Simulation summary

r2SCAN meta-GGA gives Mg2SnNb2O8 (C2/c) an n-type DOS effective mass of 23 m_e, an effective density of states at the conduction band edge at 300 K of 2.8e+21 cm^-3, a splitting between the lowest and second-lowest conduction bands of 0.00 eV, an effective mass (holes) of 5.3 m_e, a density of states effective mass of holes of 6.3 m_e and an effective DOS N$_v$ (T = 300 K) of 4e+20 cm^-3.

r2SCAN meta-GGA gives CrRuRh2 (I4/mmm) a Cr–Ru nearest-neighbor distance of 2.67 Å and a Rh–Rh nearest-neighbor distance of 2.67 Å.

r2SCAN meta-GGA predicts that Ga1 Rh3 Zn2 (Cmmm, #65) has a density of electronic states at ε$_F$ of 0.32 per eV per atom.

r2SCAN meta-GGA predicts that Ga3 Mg1 Rh4 (R$\bar{3}$m, #166) has an elastic constant C$_{11}$ of 319 GPa, an elastic constant C$_{12}$ of 131 GPa, an elastic constant C$_{13}$ of 124 GPa, an elastic constant C$_{33}$ of 333 GPa, an elastic constant C$_{44}$ of 90.9 GPa and an elastic constant C$_{14}$ of -1.1 GPa.

r2SCAN meta-GGA predicts that In5 Mg4 Sn1 (P4/mmm, #123) has an absorption cross section per unit volume of a small sphere in water from 400 to 700 nm of 5.1 μm²/μm³ and an absorption cross section per unit volume of a small sphere in water from 700 to 1350 nm of 1.3 μm²/μm³.

r2SCAN meta-GGA predicts that In2 Pd2 Sn1 (Pmmn, #59) has an absorption cross section per unit volume of a small sphere in water from 400 to 700 nm of 16 μm²/μm³ and an absorption cross section per unit volume of a small sphere in water from 700 to 1350 nm of 4.4 μm²/μm³.

r2SCAN meta-GGA predicts that Ca8 In1 Pd2 (C2/m, #12) has an In quadrupolar coupling constant C$_Q$ (absolute value) of 23.5 MHz and a highest ν$_{NQR}$(In) of 3.60 MHz.

r2SCAN meta-GGA gives Hf2ZrFe2Pd2As4 (Pm) a density of electronic states at ε$_F$ of 0.17 per eV per atom.

r²SCAN+rVV10 gives Ba2 Se5 Te2 (Imma, #74) a total DOS at the Fermi energy calculated with SOC of 0.22 per eV per atom.

r2SCAN meta-GGA gives C3 Cr4 Ge3 V2 (C2/c, #15) a mean Bader atomic volume of vanadium of 8.9 Å3, a mean Bader atomic volume of chromium of 9.2 Å3, a mean Bader atomic volume of germanium of 17.5 Å3 and a mean Bader atomic volume of carbon of 10.3 Å3.

r2SCAN meta-GGA predicts that C2 Hf1 Sc3 Se2 (P3m1, #156) has an ε$_1$ at 633 nm of 15 and an imaginary relative permittivity (2nk) at 633 nm of 8.5.

r²SCAN+U gives Cl6 K2 Pu1 Tl1 (P2$_1$/c, #14) a magnetic moment per atom of 0.5 μB per atom.

r2SCAN meta-GGA gives TiPdAl5 (P4/mmm) an ε$_1$ at 633 nm of 3.7 and an imaginary relative permittivity (2nk) at 633 nm of 19.

r²SCAN+rVV10 gives Sr2PbBiP (P21/m) a conduction-band effective mass along b of 0.078 m_e, an effective electron mass at 5° to the [101] direction of 0.24 m_e and an effective electron mass at 2° to the [10$\bar{1}$] direction of 0.95 m_e.

r2SCAN meta-GGA predicts that La1 P1 Rh2 (Cmcm, #63) has an ε$_1$ at 633 nm of 1.9 and an imaginary relative permittivity (2nk) at 633 nm of 17.

r2SCAN meta-GGA predicts that Au3 Sb2 (C2/c, #15) has a reflectivity at 450 nm of 56 %, a reflectivity at 550 nm of 57 %, a reflectivity at 633 nm of 56 % and a reflectivity at 650 nm of 57 %.

r²SCAN shifted to the HSE06 gap gives Ag1 S3 Sn1 Y1 (P2$_1$/m, #11) a calculated E$_{onset}$ − E$_g$ of 0.11 eV, a direct optical absorption onset E$_{onset}$ at 10 μm⁻¹ of 2.71 eV, an absorption coefficient at 589 nm from direct transitions of 6.2 per μm and an ideal PCE at 0.5 μm absorber thickness (direct transitions only) of 22.4 %.

r2SCAN meta-GGA predicts that Al1 Mg1 Sr2 (Fm$\bar{3}$m, #225) has an interband part of Im ε(ω) at a photon energy of 3 eV of 5.0 and an interband part of Im ε(ω) at a photon energy of 5 eV of 1.9.

r2SCAN meta-GGA gives Bi1 In1 Pd6 (P4/mmm, #123) a 4d orbital population per Pd atom (occupied states) of 9.4, an occupied Pd 4d band center relative to the Fermi level of -2.59 eV, a 5s orbital population per In atom (occupied states) of 1.2, an occupied In 5s band center relative to the Fermi level of -5.86 eV, a 5p orbital population per In atom (occupied states) of 1.9 and an occupied In 5p band center relative to the Fermi level of -3.71 eV.

r2SCAN meta-GGA gives Au2 P1 Sr1 (I$\bar{4}$m2, #119) a 5d orbital population per Au atom (occupied states) of 9.6, an occupied Au 5d band center relative to the Fermi level of -4.92 eV, a 3p orbital population per P atom (occupied states) of 4.2 and an occupied P 3p band center relative to the Fermi level of -4.22 eV.

r²SCAN+rVV10 predicts that I4 Tl2 Zn1 (P2$_1$, #4) has an E$_{form}$ of -0.7 eV per atom.

r²SCAN+rVV10 shifted to the HSE06 gap gives Au1 Sb1 Sn1 Te3 (P2$_1$/m, #11) a refractive index along the b axis at 589 nm of 4.72, a 589 nm index of refraction with vibration direction approximately normal to (100) of 4.25 and a refractive index (589 nm, 7° from c) of 5.49.

r2SCAN meta-GGA gives K$_2$ZnCr$_2$O$_8$·2H$_2$O (C2/c, #15) a mean Bader atomic volume of potassium of 18.9 Å3, a mean Bader atomic volume of zinc of 8.7 Å3, a mean Bader atomic volume of chromium of 7.2 Å3, a mean Bader atomic volume of oxygen of 16.3 Å3 and a mean Bader atomic volume of hydrogen of 1.8 Å3.

r2SCAN meta-GGA predicts that antimony-121 Mössbauer spectra of Hf6 Sb2 Sn1 (P$\bar{6}$2m, #189) has a Sb Mössbauer shift δ (w.r.t. InSb) of 2.60 mm/s, a Mössbauer quadrupole coupling of antimony of -2.11 mm/s, an electric field gradient (EFG) V$_{zz}$ at antimony nuclei of 4.82 ×10²¹ V/m² and a η$_Q$(Sb) of 0.00.

r2SCAN meta-GGA predicts that Ag1 Ba1 O6 Se2 (C2/c, #15) has an average volume per atom of 16 Å3/atom.

HSE06 hybrid DFT predicts that KLiTiS3 (C2/c) has a calculated E$_g$ of 2.0 eV.

r2SCAN meta-GGA gives Mg2Rh3Sb2 (R3m) a ħω_p (intraband, unscreened) of 3.81 eV, a minimum unscreened ħω_p over polarizations of 2.62 eV, a lowest volume plasmon energy E$_p$ of 18.24 eV, a localized surface plasmon resonance quality factor −ε$_1$/ε$_2$ at 633 nm of 0.32, a solar absorptance α$_s$ (opaque) of 47 % and a luminous transmittance T$_{lum}$ for a 10 nm thin film of 39 %.

HSE06 hybrid DFT gives HfNb2Te6 (C2/m) a calculated E$_g$ of 0.0 eV.

r2SCAN meta-GGA gives Ba3Ag4Al4 (Cmcm) an E$_{form}$ of -0.3 eV per atom.

r2SCAN meta-GGA predicts that Al1 Li1 O10 Si4 (P2/c, #13) has a mean Bader atomic volume of lithium of 3.0 Å3, a mean Bader atomic volume of aluminum of 3.5 Å3, a mean Bader atomic volume of silicon of 2.7 Å3 and a mean Bader atomic volume of oxygen of 19.0 Å3.

r2SCAN meta-GGA gives Ce2Co3Ge5 (Ibam) a ρλ product along the least favorable axis of 51.4 ×10⁻¹⁶ Ω m² and a transport spin polarization P$_t$ of -63 %.

r2SCAN meta-GGA predicts that Mg1 Rh2 Sc1 (P4/mmm, #123) has a Mg quadrupolar coupling constant C$_Q$ (absolute value) of 0.285 MHz, a highest ν$_{NQR}$(Mg) of 0.086 MHz, an electric field gradient (EFG) V$_{zz}$ at rhodium nuclei of -5.96 ×10²¹ V/m² and a η$_Q$(Rh) of 0.85.